Computed values

- Al₅Ga₂As₅Sb₂ (R3m, #160): DFT-PBEsol lowest optical phonon at the zone centre (negative if imaginary) 32.41 cm⁻¹, mean lattice thermal conductivity at 300 K 22.70 W/(m K), lattice thermal conductivity across the c axis at 300 K 27.66 W/(m K), mean lattice thermal conductivity at 300 K with a single isotope of each element 22.89 W/(m K)
- Bi₂AgLa (P4/nmm, #129): N12 (remark: doubtful: it relaxed to a cell whose proportions differ from the given one's by over 8%) lowest optical phonon at the zone centre (negative if imaginary) 39.12 cm⁻¹
- Li3Sb (Fm-3m), +1.2% shear strain between [110] and [001]: DFT-PBEsol lowest optical phonon at the zone centre (negative if imaginary) 172.0 cm⁻¹
- Zn₃MgSSe₃ (P3m1, #156): DFT-r2SCAN lowest optical phonon at the zone centre (negative if imaginary) 40.80 cm⁻¹, mean electronic relative permittivity 5.532, long-wavelength refractive index (mean over directions) 2.352, birefringence (extraordinary less ordinary index) -0.007
- Ru₂Si (Fm3̄m, #225): DFT (LDA) lowest optical phonon at the zone centre (negative if imaginary) 194.7 cm⁻¹
- Cr₅Ti (C2/m, #12): DFT-r2SCAN lowest optical phonon at the zone centre (negative if imaginary) 211.0 cm⁻¹
- ZnLuIn (P6̄2m, #189): DFT-HSE06 lowest optical phonon at the zone centre (negative if imaginary) 79.00 cm⁻¹
- ZrRuIrAl (F-43m): DFT-PBEsol lowest optical phonon at the zone centre (negative if imaginary) 189.2 cm⁻¹
- BaIr2Ni (R3m): DFT-PBEsol lowest optical phonon at the zone centre (negative if imaginary) 45.05 cm⁻¹
- AgAuPtY (I4̄m2, #119), +1% uniaxial strain along [001]: DFT-r2SCAN lowest optical phonon at the zone centre (negative if imaginary) 87.26 cm⁻¹
- NbPt (P4/mmm), on the lattice of NbRh: BEEF-vdW lowest optical phonon at the zone centre (negative if imaginary) 157.1 cm⁻¹
- FrRbAg2Te2 (P-3m1), +1.12% shear strain between [11-20] and [1-100]: DFT-r2SCAN lowest optical phonon at the zone centre (negative if imaginary) 34.96 cm⁻¹
- Al₂GaIn₃N₆ (P3m1, #156), +2.4% biaxial strain in the (0001) plane: DFT-HSE06 lowest optical phonon at the zone centre (negative if imaginary) 60.02 cm⁻¹
- HgAlSBr (P3m1), on the lattice of HgAlSCl: vdW-DF3-opt2 lowest optical phonon at the zone centre (negative if imaginary) 24.16 cm⁻¹
- Pd₃Se₂ (R32, #155), at 7.5 GPa: MACE-MPA-0 (machine-learned potential) lowest optical phonon at the zone centre (negative if imaginary) 97.83 cm⁻¹
- PdOsAs (F4̄3m, #216): PET-OMat-S (machine-learned potential) lowest optical phonon at the zone centre (negative if imaginary) 179.8 cm⁻¹